SiI<sub>3</sub>CH<sub>3</sub>* → CH<sub>3</sub>* + SiI<sub>3</sub>* on the Si-terminated TiSi(210) surface (b < c < a) by RPBE//rev-vdW-DF2 (remark: not checked against measurements; an adsorbate has partly split) → surface reaction energy ΔE, each adsorbate in its own cell 0.25 eV
β-Si<sub>3</sub>N<sub>4</sub>(0001) with 6.0 Si-H/nm² and 6.0 NH/nm², reaction N-H* + HfCl4 → N-HfCl3* + HCl, surface cell area 1.50 nm² by r2SCAN+rVV10 (remark: not checked against measurements; the gaseous product is hardly bound there) → energy of the adsorbed products relative to the separated reactants 0.78 eV